PET-OMat-S (machine-learned potential) predicts that Ta5Cu (Cmmm) has a formation energy of 0.09 eV per atom.
MACE-MPA-0 (machine-learned potential) predicts that Pb3GeO8 (R-3) has a volume of 12.3 Å³ per atom.